First-principles data

r²SCAN run on amorphous InGaZnO4 of low density (5.53 g/cm³), O atom (bonded to 3 In; 2.90 Å from the defect) at an O vacancy (charge +2; the missing O was bonded to 3 In and 1 Ga; nearest metals Ga at 2.1 Å, In at 2.3 Å, In at 2.6 Å, In at 2.6 Å and Ga at 3.3 Å) (remark: not checked against measurements; a learned potential made the glass; includes a lasting rearrangement of the glass; without the cell's charged background, about 0.2 eV higher per unit of positive charge; with the core hole its sign may differ) finished: O 1s BE shift (initial state only) vs. mean O BE of the defect-free film = 0.22 eV, ΔEB(O 1s, initial state) with respect to the same site in the defect-free cell = 0.47 eV
r²SCAN run on an extra Tl atom in amorphous SiO2, charge 0, mean over cells' lowest sites (remark: a learned potential made the glass) finished: net Bader charge of Tl = 0.14 e, total spin magnetic moment = 1 Bohr magnetons
r²SCAN+rVV10 run on Ge(100)-2×1 saturated with one OH and one H per dimer (OH groups aligned on one side of the row), band of the antisymmetric C-H stretch of CH3 bonded to N (the 3rd highest in wavenumber of 3 such; 4 modes per cell) at the reacting site after the step O-H* + Hf(NEtMe)4 → O-Hf(NEtMe)3* + HNEtMe, 1.3 nm² cell (remark: the product may have lower forms) finished: d_avg of the bonds involved in the stretching mode = 1.101 Å, interatomic force constant along the bond axis, from the Cartesian Hessian = 27.4 eV/Å²
non-spin-polarized r²SCAN+rVV10//rev-vdW-DF2 run on reaction CH3I* → CH3* + I* on C49-TiSi2(021) (remark: the same calculation in rev-vdW-DF2 missed its lab check; these minima needn't be the lowest) finished: forward barrier height from the neighboring reactant-side minimum to the saddle point = 0.627 eV, Ea,rev from the local minimum directly following the TS = 2.460 eV
rev-vdW-DF2 run on Al(acac)(CH3)/Pt(111) adsorption complex, acac: acetylacetonate (remark: this method missed its lab check) finished: ΔEf [Al(s), CH4(g), H2O(g), H2(g) reference] = 1.61 eV
PBE0-D3(BJ)//ωB97X-D3(BJ) run on electron-induced heterolytic cleavage GeCl2Br2 → GeCl2Br⁺ + Br⁻ in the gas phase (remark: not checked against measurements) finished: thermochemical reaction threshold ΔE(0 K) = 8.23 eV
RPBE//rev-vdW-DF2 run on MoBr3 adsorbed on Mo(110) precovered with 8.0 O per nm², 1.12 nm² cell (remark: the same calculation in rev-vdW-DF2 missed its lab check on clean surfaces; the layer rearranges into a higher form than its reference, and a lower one may exist) finished: adsorption energy, with more negative values meaning stronger binding = -2.34 eV
r²SCAN+rVV10 run on wurtzite Al0.75Sc0.25N alloyed with Mg and Zr at 4.17% and 4.17% of the cation sites, respectively, stress-free, one quasi-random Al32Sc12Zr2Mg2N48 cell finished: mean net Bader charge of Al = 2.49 e, mean net Bader charge of Zr = 2.28 e, mean net Bader charge of Sc = 1.89 e, mean net Bader charge of Mg = 1.69 e, mean net Bader charge of N = -2.30 e
LAK on r²SCAN geometries run on amorphous indium gallium zinc oxide with an atomic ratio of In:Ga:Zn = 1:4:1, Ga atom (with a share of the trapped electrons; neighbours O at 1.87, 1.89 and 1.93 Å; nearest metal In at 2.60 Å; 3.46 Å from the defect) at interstitial H (charge -1; as a hydroxyl; nearest metals Ga at 2.4 Å, Ga at 2.4 Å, Ga at 2.5 Å, In at 2.7 Å and In at 2.9 Å) (remark: such values missed their lab check; a learned potential made the glass; metals trap two of the electrons, and in HSE06 such forms are almost never as stable as charge +1; includes a lasting rearrangement of the glass) finished: NQCC C_Q for Ga-71 = 21.0 MHz, quadrupolar asymmetry = 0.59
r²SCAN+rVV10 run on Pca2₁ HfO2 with Gd on 3.12% and Nb on 3.12% of the cation sites, stress-free, one quasi-random Hf30GdNbO64 cell, single domain, axis 1 the long one and 3 along the polarization as counted from fluorite finished: clamped-ion piezoelectric constant e33 = 0.63 C/m2, internal-relaxation part of the piezoelectric stress coefficient e33 = -2.08 C/m2, unrelaxed-ion elastic constant C33 = 450 GPa
LDA run on SrSnO3 in its perovskite form, (111) film at 0% biaxial strain, space group Pnma, pseudocubic axes a ≤ b ≤ c (remark: not checked against measurements) finished: lattice parameter along the a axis = 3.999 Å, unit cell parameter b = 4.011 Å, unit-cell dimension c = 4.011 Å, V_cell/Z = 64.34 Å³, mean bridging-anion bond angle between neighbouring octahedra = 155.7 degrees, maximum deviation of the cell angles from 90° = 0.2 degrees
GGA-PBEsol run on wurtzite GaN alloyed with Mg and Nb at 16.7% and 8.33% of the cation sites, respectively, stress-free, one quasi-random Ga36Mg8Nb4N48 cell, lowest unconstrained path found for polarization reversal in 48 formula units (remark: not checked against measurements) finished: ferroelectric switching barrier = 94.5 meV per formula unit
harmonic transition-state theory on r²SCAN+rVV10//rev-vdW-DF2 run on the reaction SiC* → C* + Si* on Si-terminated MnP-type RhSi(011) (axes b < a < c) (remark: the same calculation in rev-vdW-DF2 missed its lab check on barriers; the surface itself rearranges) finished: base-10 logarithm of the forward reaction rate constant in s⁻¹ at 200 °C = 9.2, base-10 logarithm of the forward reaction rate constant in s⁻¹ at 300 °C = 9.9, base-10 logarithm of the forward reaction rate constant in s⁻¹ at 400 °C = 10.3
r²SCAN+rVV10 run on hydrogenated amorphous silicon carbonitride (SiCN:H) with 39% H (modelled as Si36N22C28H54), reaction Si-N + CH3OH → Si-OCH3 + H-N of one molecule with one Si-N bond, at one 1.75 Å bond picked for a low transition state, with the attacked Si bonded to 1 H and 3 N, and the leaving N to 3 Si at angles of 113° and 122° to the bond (remark: this method missed its lab check on reaction energies; the glass is a bond-switching model) finished: Gibbs energy of reaction ΔrG (25 °C, all partial pressures 1 bar) = 0.25 eV, Gibbs energy of reaction ΔrG (400 °C, all partial pressures 1 bar) = 0.89 eV, Gibbs energy of reaction ΔrG (900 °C, all partial pressures 1 bar) = 1.70 eV
ωB97M-V//ωB97X-D3(BJ) run on gaseous Ni(NH2)2, name: diamidonickel (remark: spin-contaminated) finished: N 2p contribution to the orbital from which the electron is removed in vertical ionisation = 84 %, Ni 3d contribution to the orbital from which the electron is removed in vertical ionisation = 15 %, r_rms (ionized orbital, vertical ionization) = 1.3 Å
B2GP-PLYP-D3(BJ)//ωB97X-D3(BJ) run on dissociative attachment process e + ZrF2Cl → F⁻ + ZrFCl in the gas phase (remark: not checked against measurements) finished: thermochemical reaction threshold ΔE(0 K) = 3.54 eV
HSE06 ΔSCF on r²SCAN+rVV10 geometries run on non-crystalline Al2O3 carrying 7.2 OH per nm² of surface, F atom (bonded to Hf, and to Al of the surface) of intact adsorbed HfF4, coverage 0.90 per nm² (remark: its lab check passed, but had no case like this; one small patch, and a learned potential made the glass; the surface is metastable, as it has a lower form; a bond of the surface opens) finished: EB(F 1s) (adsorbate-free surface E_vac = 0, calibrated to one experimental line) = 690.19 eV
rev-vdW-DF2 run on solid Tm(C2H12B2N)3(thf) (C2H12B2N has SMILES [BH3-][N+]([BH3-])(C)C), molecular crystal, space group P21/c, 4 formula units per primitive cell finished: mass per unit volume = 1.427 g cm⁻³, unit cell dimension along the unique axis = 10.745 Å
r²SCAN-D4//ωB97X-D3(BJ) run on reactant complex of the gas-phase reaction HfCpCl3 + Si(OH)(OSiH3)3 → Hf(OSi(OSiH3)3)CpCl2 + HCl, singlet; second reactant: a molecular model of a lone silanol; surface modeled: silica (remark: not checked against measurements) finished: 298 K enthalpy referenced to the isolated reactants = -53.5 kJ mol⁻¹
PBE0-D3(BJ)/SMD//B3LYP-D4 with no outer waters run on the aqueous conversion of [La(NH3)(OH)(H2O)7]²⁺ (tricapped trigonal prismatic, singlet) to [La(NH3)(OH)(H2O)5]²⁺ (pentagonal bipyramidal, singlet), balanced by liquid water (remark: not checked against measurements) finished: ΔG⦵ at 25 °C = -10.9 kJ mol⁻¹
one-shot HSE06 on r²SCAN+rVV10 orbitals and geometries run on a free-standing (100) film of 7 cation layers cut from antipolar orthorhombic (Pbca) Hf0.5Zr0.5O2, indexed on a 10.0 × 5.2 × 5.1 Å cell, Hf and Zr in alternate planes, bare (remark: not checked against measurements; the k-mesh can miss a band edge) finished: electron affinity from the bulk band edge for the surface with the higher vacuum level = 2.96 eV, bulk-based EA of the surface with the lower E_vac = 2.83 eV
r²SCAN-D4/SMD//B3LYP-D4 run on the aqueous cleavage of the Al-N bond of [Al(OH)3-NH2]⁻ (a cluster model of AlN in an alkali) by H2O2 (keeping its O-O bond), 3 further explicit waters, etchant at 1 mol/L, a path on which the metal first binds the new group (remark: this method missed its lab check; includes the metal's uptake of water; the metal may hold too few waters) finished: ΔGRC relative to isolated reactants (T = 25 °C) = -70.1 kJ mol⁻¹, Gibbs free energy of the first transition state (Al-O bond formation) relative to the separated reactants at 25 °C = -30.0 kJ mol⁻¹, G_rel of the intermediate after coordination of a new non-water ligand to the metal and before bond cleavage (25 °C, reference: separated reactants) = -72.9 kJ mol⁻¹, Gibbs free energy change ΔG on going from the separated reactants to the second TS (Al–N scission) at 25 °C = -55.2 kJ mol⁻¹, G(product complex) − G(separated reactants) at 25 °C = -78.2 kJ mol⁻¹
rev-vdW-DF2 on r²SCAN+rVV10 geometries run on hydrogen-free silicon oxycarbide glass with 9 atomic percent carbon (simulated as Si42C10O64), one Ne atom, at one cell's bottleneck, in a ring of 10 Si, 1 C and 9 O atoms, centred 2.34 Å from the nearest atom of the undisturbed glass, closest contact Ne to O 2.43 Å (remark: not checked against measurements; the glass is a bond-switching model) finished: Ea for permeation (highest transition state on the easiest route through the glass vs. the free gas) = 0.30 eV, energy barrier for diffusion along the easiest path through the glass (highest point minus lowest-energy site) = 0.41 eV
transition-state theory on r²SCAN+rVV10 run on disordered RuO2 adlayer on Ru(0001) with surface OH coverage of 3.8 per nm² (model of native RuOx on Ru), reaction Hf(NMe2)4 → C8H23HfN4* + H* (by C-H scission; Hf(NMe2)4 = tetrakis(dimethylamido)hafnium) at a full inhibitor layer of acetic acid (bound by AcOH + OH* → C2H3O2* + H2O; 3.8 per nm²), 1.57 nm² cell, gas at 10 Pa (remark: not checked against measurements; a product has no bond to the surface, and might desorb; one patch of a glass that a learned potential made; the product can fall back, so it assumes a further step that takes 1 s; with estimated vibrations) finished: log10 of the site-normalised net rate (s⁻¹) at 150 °C, parallel reactions not considered = -7.8, log10 of the site-normalised net rate (s⁻¹) at 250 °C, parallel reactions not considered = -9.8, log10 of the site-normalised net rate (s⁻¹) at 350 °C, parallel reactions not considered = -11.2